InAl3PAs3 in P3m1; r2SCAN; Θ_D (elastic): 369.3 K
δ-gallium monoselenide, -1.2% uniaxial deformation along [1-100]; r²SCAN+D3(BJ); strain energy E_s: 1.146 meV atom⁻¹; stress along the uniaxial loading direction (positive for tension): -1.164 GPa
InGa3Al2N6 in R3; PBEsol; transverse sound velocity v_t of the polycrystalline aggregate: 4.250 km/s; Θ_D (elastic): 621.0 K
BaCuTiH6 in F-43m; PBEsol; electronic density of states near the Fermi level (within about 0.2 eV): 0.857 states/eV per atom; spin polarization P close to the Fermi level: 86.04 %; maximum site-projected spin moment: 0.805 Bohr magnetons
TaPt6Pb in Cmmm, P4/mmm ordering; EAM (force field); mean atomic volume: 18 Å^3/atom
ScNi2Zn in P4/mmm; HSE06; mean atomic volume: 14 Å^3/atom
Ti3InO in Cmcm, at 9 GPa; PET-MAD-S 1.6 (machine-learned potential); mean atomic volume: 14 Å^3/atom
Rh2CuAl3 in P4/mmm; PBEsol; formation enthalpy: -0.8 eV/atom
MgPb3S3Se in R3m, +1.5% biaxial strain in the (0001) plane; PBEsol; mean atomic volume: 25 Å^3/atom
Ti2Nb4Mo8AlAg in C2/m; PBEsol; mean atomic volume: 16 Å^3/atom
hexagonal close-packed aluminium; MACE-MPA-0 (machine-learned potential); bulk modulus B: 77 GPa; vs expt.: Al (fcc, Fm-3m): bulk modulus = 76 GPa (298 K, from elastic constants)
Rh2CoPtAl4 in R-3m; PBEsol; net magnetization: 0.1 Bohr magnetons per atom